GGA-PBEsol gives a neutral Si-on-C antisite (Si_C) (4-fold site) in WSiC2 (space group R3m) (28-atom cell) a DOS within ~0.4 eV of E_F of 0.442 states/eV per atom. PET-MAD-S 1.6 (machine-learned potential) predicts that HfTa3 (space group Cmmm) has an E_f of 0.08 eV atom⁻¹. GGA-PBE gives a slab model of the (111) surface of Au (gold) (about 9 Å thick, with Fe for the outermost Au) a WF of 5.01 eV. GGA-PBEsol predicts that a slab model of the (100) surface of thallium lead tin telluride (Tl2PbSnTe4) (about 7 Å thick ({0001} on the underlying hexagonal axes)) has a DOS within ~0.2 eV of E_F of 0.731 states/eV per atom. GGA-PBE gives the (11-20) facet of cobalt nickel silicide (CoNiSi4) (space group R-3m) (5.7 Å film) a WF of 4.86 eV. GGA-PBEsol gives antiperovskite Sc3AlC (space group Pm-3m) a unit-cell parameter a of 4.471 Å. In experiments on it, a = 4.48 Å (perovskite). GGA-PBEsol gives HfY2GeO7 (space group Cm) an E_f of -3.15 eV atom⁻¹. PW91 predicts that GeSi2C2Sn (space group P3m1) has a DOS within ~0.4 eV of E_F of 0.133 states/eV per atom. rev-vdW-DF2 predicts that cesium aluminum sulfide (CsAlS2) (space group C2/c) has a harmonic mean of the directional hole effective masses of 1.914 mₑ. WC gives Ca2TiMnO6 (space group P4/mmm) a largest atomic spin magnetic moment of 2.534 μ_B. GGA-PBE gives Ga2AlSbAs2 (space group Imm2) a unit-cell parameter a of 4.190 Å, a unit-cell edge length b of 12.53 Å, a c-axis length of 5.903 Å, a density of 4.695 g/cm^3, an avg. NN distance r_NN of 2.520 Å and a shortest interatomic distance of 2.491 Å. GGA-PBEsol predicts that La2Al2I (space group P63/mmc) has a DOS within ~0.2 eV of E_F of 0.425 states/eV per atom.